compound; symmetry; functional; result; observed
C14H12CuN4O4; No. 15; r2SCAN+rVV10 shifted to the HSE06 gap; "refractive index at long wavelengths 1.73; electronic permittivity 2.99; refractive index at 589 nm 1.76; birefringence at long wavelengths 0.178; birefringence at 589 nm 0.200; Abbe number 30"; -
HLi2SbSr; No. 63; r2SCAN; electron effective mass 0.60 electron masses; -
BaZr4Se8; R-3m; r2SCAN+rVV10; "states at the Fermi level per eV per atom of its element (Ba 5d) 0.14; states at the Fermi level per eV per atom of its element (Zr 4d) 0.89; states at the Fermi level per eV per atom of its element (Se 4p) 0.099"; -
RbBBr3; Pnnm; r2SCAN+rVV10; "mean Bader basin volume (Rb) 28.2 Å³; mean Bader basin volume (B) 5.7 Å³; mean Bader basin volume (Br) 35.8 Å³"; -
AuInY2; No. 225; r2SCAN; "absorption of a small sphere in water (400 to 700 nm) 17 μm²/μm³; absorption of a small sphere in water (700 to 1350 nm) 8.0 μm²/μm³"; -
IrSi3P2; P1; r2SCAN; "elastic constant (C45) -12.7 GPa; elastic constant (C46) -20.6 GPa; elastic constant (C56) 1.2 GPa"; -
K4MgU3O12; Im-3m; HSE06; calculated band gap 4.06 eV; -
As3Cr4; No. 8; r2SCAN; "electrons per atom (filled shells, Cr 3d) 5.0; band centre from the Fermi level (filled shells, Cr 3d) -2.40 eV; electrons per atom (filled shells, As 4s) 1.6; band centre from the Fermi level (filled shells, As 4s) -11.72 eV; electrons per atom (filled shells, As 4p) 3.9; band centre from the Fermi level (filled shells, As 4p) -3.80 eV"; -
CoSc2Zn; No. 123; r2SCAN; "mean Bader basin volume (Sc) 11.5 Å³; mean Bader basin volume (Co) 21.9 Å³; mean Bader basin volume (Zn) 23.5 Å³"; -
Ni5Te; No. 12; r2SCAN; formation energy 0.09 eV per atom; -
samarium ferroborate; No. 155; r2SCAN+U; formation energy -2.50 eV per atom; -
Ga2K2Sn; No. 139; HSE06; calculated band gap 0.00 eV; -
AlC2SbV4; No. 187; r2SCAN; "nearest neighbours (V–C) 2.04 Å; nearest neighbours (V–Al) 2.75 Å; nearest neighbours (V–Sb) 2.80 Å"; -
indium phosphate; No. 20; HSE06; "calculated least direct gap 5.19 eV; calculated band gap with spin-orbit coupling 4.79 eV"; InPO4 (orthorhombic, Cmcm): band gap = 4.5 eV
CGe2LaMo2; No. 123; r2SCAN; "absorption of a small sphere in water (400 to 700 nm) 12 μm²/μm³; absorption of a small sphere in water (700 to 1350 nm) 4.7 μm²/μm³"; -
CuS2SeTlZr; No. 63; r2SCAN; "calculated least direct gap 0.69 eV; calculated band gap with spin-orbit coupling 0.64 eV"; -